DFT results

[DFT (PBEsol)] Mo (Im-3m), Zr on Mo's site at the 1/2⟨111⟩ screw dislocation, Burgers vector 1/2⟨111⟩, line along ⟨111⟩, one defect per 8.1 Å of line: dNN(Zr) at the dislocation core = 2.7 Å, Löwdin Q(Zr), core site = -0.09 e, distance from the dislocation core center to the most stable site = 2.9 Å, Voronoi excess volume of its most favourable core site before segregation = 1.6 %
[r2SCAN meta-GGA] AlAs (F-43m), Zr_Al at the (110) APB, after sliding sideways from the ideal structure, charge +1: dNN(Zr), site closest to fault plane = 2.591 Å, shortest bond length of Zr in the bulk-like region away from the fault = 2.59 Å
[DFT (PBEsol)] Ru (P6_3/mmc), Zr replacing Ru at the 1/3⟨11-20⟩(0001) edge dislocation, Burgers vector 1/3⟨11-20⟩, line along ⟨1-100⟩, glide plane (0001), one defect per 9.3 Å of line: dNN(Zr) in the bulk = 2.69 Å, Löwdin charge of Zr in the bulk = 0.03 e